[harmonic transition-state theory on rev-vdW-DF2] the reaction Ni(iPr-amd)* → Ni* + iPr-amd* on Ni/Si-terminated NiSi(111), iPr-amd: N,N'-diisopropylacetamidinate (remark: this method missed its lab check on barriers; DFT didn't follow the whole path): log10 k_f(200 °C) in s⁻¹ = 0.0, log10 k_f(300 °C) in s⁻¹ = 2.2, log10 k_f(400 °C) in s⁻¹ = 3.8, log10 of the reverse rate coefficient in s⁻¹ per surface site at 300 °C, for unit coverages of the reacting species = 2.3
[harmonic transition-state theory on RPBE//rev-vdW-DF2] dissociation of adsorbed AlI3 into adsorbed AlI2 and I on Al/Ni-terminated NiAl(110) with 12.8 preadsorbed Al atoms per nm², surface cell area 0.94 nm² (remark: may be too fast, as any rise to the separated fragments isn't counted): log10 k_f(200 °C) in s⁻¹ = 10.4, log10 k_f(300 °C) in s⁻¹ = 10.8, log10 k_f(400 °C) in s⁻¹ = 11.1, log10 of the probability of reaction per surface impingement from the gas at 300 °C = 0.0
[harmonic transition-state theory on rev-vdW-DF2] reaction MoCpN(CO)2* → MoCpN(CO)* + CO* on Mo(110) (remark: this method missed its lab check on barriers): log10 k_f(200 °C) in s⁻¹ = 2.3, log10 k_f(300 °C) in s⁻¹ = 4.2, log10 k_f(400 °C) in s⁻¹ = 5.6, log10 of the reverse rate coefficient in s⁻¹ per surface site at 300 °C, for unit coverages of the reacting species = 7.8
[harmonic transition-state theory on optB88-vdW//rev-vdW-DF2] SiC(ads) → C(ads) + Si(ads) on Ru(0001) (remark: the same calculation in rev-vdW-DF2 missed its lab check on barriers): log10 k_f(200 °C) in s⁻¹ = 8.9, log10 k_f(300 °C) in s⁻¹ = 9.5, log10 k_f(400 °C) in s⁻¹ = 10.0, log10 of the reverse rate coefficient in s⁻¹ per surface site at 300 °C, for unit coverages of the reacting species = 7.1
[harmonic transition-state theory on RPBE//rev-vdW-DF2] CH2C(CH2)NC(CH2)N dissociation into CH2C(CH2)N and CH2CN on the Ni-terminated (100) surface of δ-Ni2Si (lattice axes b < a < c): log10 k_f(200 °C) in s⁻¹ = 4.1, log10 k_f(300 °C) in s⁻¹ = 5.9, log10 k_f(400 °C) in s⁻¹ = 7.1, log10 of the reverse rate coefficient in s⁻¹ per surface site at 300 °C, for unit coverages of the reacting species = -2.5
[harmonic transition-state theory on RPBE//rev-vdW-DF2] cleavage of fluorine from surface-bound AlClF2, with AlClF and F both staying adsorbed, on Al3Ti(110) terminated by aluminum: log10 k_f(200 °C) in s⁻¹ = 6.9, log10 k_f(300 °C) in s⁻¹ = 8.0, log10 k_f(400 °C) in s⁻¹ = 8.8, log10 of the reverse rate coefficient in s⁻¹ per surface site at 300 °C, for unit coverages of the reacting species = 11.5, log10 of the probability of reaction per surface impingement from the gas at 300 °C = 0.0
[harmonic transition-state theory on optB88-vdW//rev-vdW-DF2] splitting of CH2NCH2* into CH2N* + CH2* on the mixed hafnium/nitrogen-terminated HfN(100) surface (remark: the same calculation in rev-vdW-DF2 missed its lab check on barriers; the program warned about an electronic state): log10 k_f(200 °C) in s⁻¹ = 3.6, log10 k_f(300 °C) in s⁻¹ = 5.3, log10 k_f(400 °C) in s⁻¹ = 6.4, log10 of the reverse rate coefficient in s⁻¹ per surface site at 300 °C, for unit coverages of the reacting species = 5.0
[harmonic transition-state theory on rev-vdW-DF2] the reaction CH3CH2CH2CH* → CH3CH2CH2C* + H* on W(110) (remark: this method missed its lab check on barriers): log10 k_f(200 °C) in s⁻¹ = 11.4, log10 k_f(300 °C) in s⁻¹ = 11.8, log10 k_f(400 °C) in s⁻¹ = 12.2, log10 of the reverse rate coefficient in s⁻¹ per surface site at 300 °C, for unit coverages of the reacting species = 3.9
[harmonic transition-state theory on r²SCAN+rVV10//rev-vdW-DF2] reaction Ti(N(CH3)2)(NH3)(Cp)* → Ti(HN(CH3)2)(NH2)(Cp)* on N/Ti-terminated TiN(100) (remark: the same calculation in rev-vdW-DF2 missed its lab check on barriers; further bonds break past the saddle): log10 k_f(200 °C) in s⁻¹ = 2.7, log10 k_f(300 °C) in s⁻¹ = 4.3, log10 k_f(400 °C) in s⁻¹ = 5.5, log10(k_−1/s⁻¹), reverse step, T = 300 °C = 4.6
[harmonic transition-state theory on rev-vdW-DF2] reaction H2* + Cl* → HCl* + H* on Si/Ti-terminated C54-TiSi2(131) (axes a < b < c) (remark: this method missed its lab check on barriers; freeing the products takes more than this barrier; a reactant or product has no intact minimum): log10 of the forward rate coefficient in s⁻¹ per surface site at 200 °C, for unit coverages of the reactants = -4.0, log10 of the forward rate coefficient in s⁻¹ per surface site at 300 °C, for unit coverages of the reactants = -1.3, log10 of the forward rate coefficient in s⁻¹ per surface site at 400 °C, for unit coverages of the reactants = 0.6
[harmonic transition-state theory on RPBE//rev-vdW-DF2] surface reaction CCCCC_ads → CCC_ads + C2_ads over Ir(211): log10 k_f(200 °C) in s⁻¹ = -2.2, log10 k_f(300 °C) in s⁻¹ = 0.4, log10 k_f(400 °C) in s⁻¹ = 2.2, log10 of the reverse rate coefficient in s⁻¹ per surface site at 300 °C, for unit coverages of the reacting species = -2.6
[harmonic transition-state theory on rev-vdW-DF2] the reaction CH3CHCHCH2* → CH2CHCHCH2* + H* on Rh(211) (remark: this method missed its lab check on barriers): log10 k_f(200 °C) in s⁻¹ = 11.1, log10 k_f(300 °C) in s⁻¹ = 11.3, log10 k_f(400 °C) in s⁻¹ = 11.5, log10 of the reverse rate coefficient in s⁻¹ per surface site at 300 °C, for unit coverages of the reacting species = 7.4
[harmonic transition-state theory on optB88-vdW//rev-vdW-DF2] the reaction SiF2N(CH3)2* → N(CH3)2* + SiF2* on Si-terminated Mo3Si(110) (remark: the same calculation in rev-vdW-DF2 missed its lab check on barriers): log10 k_f(200 °C) in s⁻¹ = 4.3, log10 k_f(300 °C) in s⁻¹ = 5.9, log10 k_f(400 °C) in s⁻¹ = 7.1, log10 of the reverse rate coefficient in s⁻¹ per surface site at 300 °C, for unit coverages of the reacting species = 11.0
[harmonic transition-state theory on RPBE//rev-vdW-DF2] CH2CH* + O* → CH2C* + OH* on Pt(111): log10 of the forward rate coefficient in s⁻¹ per surface site at 200 °C, for unit coverages of the reactants = 0.2, log10 of the forward rate coefficient in s⁻¹ per surface site at 300 °C, for unit coverages of the reactants = 2.5, log10 of the forward rate coefficient in s⁻¹ per surface site at 400 °C, for unit coverages of the reactants = 4.2, log10 of the reverse rate coefficient in s⁻¹ per surface site at 300 °C, for unit coverages of the reacting species = 0.0
[harmonic transition-state theory on r²SCAN+rVV10//rev-vdW-DF2] splitting of Co(CH2CHCH2)(CO)3* into Co(CO)3* + CH2CHCH2* on the mixed cobalt/silicon-terminated CoSi(100) surface (remark: the same calculation in rev-vdW-DF2 missed its lab check on barriers; the energy of spin polarization is rev-vdW-DF2's; the slab's lower magnetic state isn't used): log10 k_f(200 °C) in s⁻¹ = -0.2, log10 k_f(300 °C) in s⁻¹ = 2.2, log10 k_f(400 °C) in s⁻¹ = 4.0
[harmonic transition-state theory on rev-vdW-DF2] reaction Ti(CH3CH(CH3)O)* + H* → Ti* + CH3CH(CH3)OH* on Al-terminated γ-TiAl(110) (remark: this method missed its lab check on barriers; the saddle is only one stage's, and another may be higher; DFT didn't follow the whole path): log10 of the forward rate coefficient in s⁻¹ per surface site at 200 °C, for unit coverages of the reactants = -11.4, log10 of the forward rate coefficient in s⁻¹ per surface site at 300 °C, for unit coverages of the reactants = -7.0, log10 of the forward rate coefficient in s⁻¹ per surface site at 400 °C, for unit coverages of the reactants = -3.9, log10 of the reverse rate coefficient in s⁻¹ per surface site at 300 °C, for unit coverages of the reacting species = 9.7